compound  space group  method  result
Hf3NiC (hafnium nickel carbide)  #63  r²SCAN  average atomic basin volume of hafnium from Bader analysis 14.9 Å^3; average atomic basin volume of nickel from Bader analysis 21.3 Å^3; average atomic basin volume of carbon from Bader analysis 14.1 Å^3
Mg2Ir2Ge  P4/mbm  r²SCAN  ΔH_f -0.44 eV atom⁻¹
ScCo2Si3 (scandium cobalt silicide)  #12  r²SCAN  real permittivity ε′ at 633 nm 6.6; imaginary part of the relative permittivity at 633 nm 17
Cu2HfSi (copper hafnium silicide)  #63  r²SCAN  ΔH_f -0.40 eV atom⁻¹
Zr4P3S  R-3m  r²SCAN  volume-specific absorption cross-section σ_abs/V of a small sphere in H₂O (400–700 nm) 24 μm²/μm³; volume-specific absorption cross-section σ_abs/V of a small sphere in H₂O (700–1350 nm) 4.9 μm²/μm³
CaTa2F11 (calcium tantalum fluoride)  #72  r²SCAN  mean Bader charge on calcium atoms 1.75 e; mean Bader charge on tantalum atoms 3.10 e; mean Bader charge on fluorine atoms -0.72 e
CdHfCl6  P-31c  r2SCAN+rVV10  effective mass of electrons 3.50 mₑ
KNiIrCl6  P312  r2SCAN+U+rVV10 shifted to the HSE06 gap  static index of refraction (electronic only) 1.85; ε_inf 3.44; refractive index n (λ = 589 nm) 1.90; birefringence in the long-wavelength limit 0.061; Δn(589 nm) 0.075; Abbe value 26
SrZn3Sb3 (strontium zinc antimonide)  #176  r2SCAN+rVV10  Zn 3d orbital occupancy per atom 10; occupied Zn 3d band center relative to the Fermi level -7.30 eV; Sb 5s orbital occupancy per atom 1.8; occupied Sb 5s band center relative to the Fermi level -9.17 eV; Sb 5p orbital occupancy per atom 4.4; occupied Sb 5p band center relative to the Fermi level -2.26 eV
La2MgRuC  P4/mmm  r²SCAN  average atomic basin volume of lanthanum from Bader analysis 25.2 Å^3; average atomic basin volume of magnesium from Bader analysis 23.6 Å^3; average atomic basin volume of ruthenium from Bader analysis 28.3 Å^3; average atomic basin volume of carbon from Bader analysis 13.1 Å^3
Y8PdTe4Se3  #166  r2SCAN+rVV10  volume-specific absorption cross-section σ_abs/V of a small sphere in H₂O (400–700 nm) 22 μm²/μm³; volume-specific absorption cross-section σ_abs/V of a small sphere in H₂O (700–1350 nm) 12 μm²/μm³
Ba4Zn3F14 (barium zinc fluoride)  #189  r²SCAN  electron DOS mass m_de 0.59 mₑ; effective density of states in the conduction band at 300 K 1.1e+19 cm^-3; ΔE to next CB 2.02 eV; effective mass of a hole (m*_h) 50 mₑ; hole density-of-states effective mass 31 mₑ; valence-band effective DOS at 300 K 4.4e+21 cm^-3